Experimentally, Ge (diamond cubic, Fd-3m) has a density of 5.35 g/cm³ (given as specific gravity). According to GGA-PBE, simple cubic Ge (Pm-3m) has a lattice parameter a of 2.709 Å, a density ρ of 6.070 g/cc and an average nearest-neighbor distance ⟨dNN⟩ of 2.709 Å.
According to GGA-PBE, NaLaTi2O6 (Amm2) (+3.6% [010]/[001] shear strain) has a computed energy gap of 2.22 eV.
According to r²SCAN, TaW3Mo2 (Cm) (-2% uniaxial deformation along [010]) has a first-shell Mo bond distance (max.) of 2.783 Å and a mean transverse strain ε_trans of 0.644 %.
According to TPSS, ZrVWC2 (R3m) (+2.4% biaxial strain in the (0001) plane) has a computed energy gap of 0.00 eV.
At the PBE0 level, ordered Sn0.75Ge0.25O2 (I-42m) shows a computed minimum direct energy gap of 3.461 eV.
In experiments on Pd (Fm-3m), the bulk modulus is 190.9 GPa (fcc). According to optB86b-vdW, Pd (Fm-3m) has a bulk modulus B0 of 189 GPa.
According to r²SCAN, TaCu (R-3m) has a density of states N(E) averaged over approximately EF ± 0.2 eV of 0.709 states/eV per atom and a Fermi-surface average of vF of 5.762 10⁵ m/s.
According to SevenNet-l3i5+D3(BJ) (machine-learned potential), KNbCl6 (F-43m) ((001) biaxial strain, ε = +2.4%) has an E_strain of 1.042 meV/atom and a mean biaxial stress (tension positive) of 0.208 GPa.
At the r2SCAN+D4 level, ordered Ga0.75Al0.25As0.75Sb0.25 (Amm2) shows a computed energy gap of 0.70 eV.
According to GW (G₀W₀@PBE), cubic perovskite KMgF3 (Pm-3m) ((001) biaxial strain, ε = +2.4%) has a computed minimum direct energy gap of 11.13 eV.
At the LDA level, V6BiN2 (P312) shows a density ρ of 7.660 g/cc, an average nearest-neighbor distance ⟨dNN⟩ of 2.060 Å, a lattice parameter a of 5.513 Å, a c-axis length of 4.469 Å and a mean Bi-site bond distance (CN = 6) of 2.592 Å.
Experimentally, CdCl2 (R-3m) has a refractive index of 1.85 (at 589 nm, middle principal value). According to PBE+D3, CdCl2 (Fm-3m) has a relative permittivity εr (electronic contribution, averaged over directions) of 4.374, a static refractive index n(0) averaged over directions of 2.091 and an optical anisotropy Δn (ne − no) of 0.000.
At the PBE+D3(BJ) level, ordered BiSbS1.5Se1.5 (R3m) (at 1 GPa) shows a mean atomic volume of 25.2 Å³/atom.
At the HSE06@PBE level, ordered Ge1.5Si1.5N4 (P-6) (-2% uniaxial deformation along [11-20]) shows a computed minimum direct energy gap of 4.836 eV.
At the GGA-PBE level, a sheet of ZrSe2 (uniaxial Δa/a0 = +2.4% at fixed transverse dimensions, with a the shortest lattice vector) (remark: without LO-TO splitting) shows a highest Γ-point phonon frequency of 243 cm⁻¹.
At the r²SCAN level, CSi3 (P3m1) shows a density ρ of 2.709 g/cc, an average nearest-neighbor distance ⟨dNN⟩ of 2.023 Å, a lattice parameter a of 3.415 Å, a c-axis length of 11.69 Å and a mean C-site bond distance (CN = 4) of 2.013 Å.
According to GGA-PBEsol, CoPtAl (P3m1) has a computed energy gap of 0.00 eV.
According to LDA, B2NAs (P-6m2) has a mean atomic volume of 12.7 Å³/atom.
According to SCAN, ordered EuS0.5Te0.5 (R-3m) has a net magnetic moment μ of 3.50 μB per atom.
According to GGA-PBEsol, PbFe2SnO6 (P4/mmm) (remark: doubtful) has a density of states at the Fermi level of 0.385 states/eV per atom and a near-EF spin polarization of 11.25 %.
According to SevenNet-0 (machine-learned potential), AuCu3Sn4 (P2/m) (remark: without LO-TO splitting) has a highest Γ-point phonon frequency of 207 cm⁻¹.
At the MACE-MPA-0 (machine-learned potential) level, B2 RhAl (Pm-3m) shows a mean atomic volume of 13.5 Å³/atom.
At the LDA level, ordered Sc0.25In0.25Al0.5N (P3m1) ((11-20) biaxial strain, ε = -2.25%) shows a computed energy gap of 1.64 eV.
According to MACE-MPA-0+D3(BJ) (machine-learned potential), AlB7As8 (Fmm2) has a mean atomic volume of 19.2 Å³/atom.
At the PET-OMat-S (machine-learned potential) level, HfAgGe (I4/mmm) shows a Hill shear modulus of 54.52 GPa, a Hill-averaged Young's modulus of 141.1 GPa, a single-crystal elastic constant C11 of 180.3 GPa, a single-crystal elastic constant C12 of 118.2 GPa, a single-crystal elastic constant C13 of 62.64 GPa and a single-crystal elastic constant C33 of 186.6 GPa.
According to GGA-PBEsol, GaY2BSb4 (Pm) has a density ρ of 5.907 g/cc, an average nearest-neighbor distance ⟨dNN⟩ of 2.543 Å, a lattice parameter a of 6.021 Å, a unit-cell parameter b of 4.017 Å, a c-axis length of 8.664 Å and a β angle of the conventional unit cell of 90.98 °.
According to PET-OMat-S (machine-learned potential), ordered HfSn0.5Si0.5O4 (I-4m2) has a single-crystal elastic constant C44 of 53.05 GPa, a Poisson's ratio (Voigt–Reuss–Hill average) of 0.429, a vL (polycrystal) of 5.732 km/s, a polycrystalline shear wave velocity of 2.022 km/s and a Debye characteristic temperature from elastic data of 297.5 K.
In the lab, PbSe (Fm-3m) shows a smallest direct gap of 0.29 eV (rocksalt, 300 K). At the GGA-PBEsol level, rock-salt PbSe (Fm-3m) shows a computed minimum direct energy gap of 0.173 eV.
At the GGA-PBE level, AgInCr2O8 (I-4) (+0.8% biaxial strain in the (001) plane) (remark: doubtful) shows an E_strain of 0.517 meV/atom and a mean biaxial stress (tension positive) of 0.956 GPa.
According to PBE+D3(BJ), BiNbC2 (R3m) has an effective mass of electrons of 0.45 mₑ.
At the r²SCAN level, TiTaC2 (P4/mmm) shows a computed energy gap of 0.00 eV.
At the SevenNet-l3i5+D3(BJ) (machine-learned potential) level, ordered In0.125Ga0.625Al0.25Se (P3m1) shows a mean atomic volume of 25.2 Å³/atom.